First-principles data

crystal	symmetry	theory	remark	formation energy referenced to the Pn-3m phases of SiC2N4 and GeC2N4 [meV/atom]
SiGeC4N8	P-43m	WC	doubtful: the cell and its end members may not have kept one structure	-0.176